r²SCAN+U run on chromium oxide Cr19O48 in P-1, triclinic (remark: the magnetic order is undecided) finished: magnetic moment = 0.09 μB/atom
r2SCAN run on KAg3Au2 intermetallic in P6/mmm, hexagonal finished: bulk modulus = 68 GPa
r2SCAN run on Cd3O2S in Cc finished: shear modulus = 16 GPa, Young's modulus = 45 GPa
r2SCAN run on Mg2GeSeBr2Cl2 in P3m1, trigonal finished: theoretical band gap = 2.41 eV
HSE06 run on Sr7HgZn16O24 in P2/m finished: magnetic moment = 0.00 μB/atom
r²SCAN+rVV10 run on Sn4O5F6 in C2/m, monoclinic finished: density = 5.93 g/cm³, energy above competing phases = 51 meV/atom, cohesive energy = 4.49 eV/atom
r2SCAN run on Hf14Ge3N12 in P-6m2, hexagonal finished: volume = 12.9 Å³/atom
r2SCAN run on MgSiP2 in Pna21 finished: bulk modulus = 78 GPa
r2SCAN run on BPH in P-3m1, trigonal finished: density = 1.99 g/cm³, energy above competing phases = 18 meV/atom, cohesive energy = 4.29 eV/atom
r²SCAN+rVV10 run on K3TlTiO2F4 in I4mm finished: magnetic moment = 0.00 μB/atom
r²SCAN+U run on iron vanadium oxide FeV2O4 in Fd-3m, cubic finished: shear modulus = 57 GPa, Young's modulus = 155 GPa
r²SCAN+rVV10 run on Sr2CaHgMo4O16 in P-4 finished: magnetic moment = 0.00 μB/atom